Compound, Case, Method, Remark, "C 1s BE (vs. E_vac of the adsorbate-free surface, one-point calibration to experiment) [eV]"
OH-terminated α-cristobalite SiO2(101) bearing 4.9 single Si–OH groups per square nanometer, "C atom (in C12H33N4Ti; bonded to 2 H, N and C; C-N 1.49 Å, C-C 1.52 Å) of reacted Ti(NEtMe)4 (turned into C12H33N4Ti (with H from the slab, on O)), surface coverage 0.61 nm⁻²", PBEsol ΔSCF on r2SCAN+rVV10 geometries, "its lab check passed, but had no case like this; other products may be lower", 291.27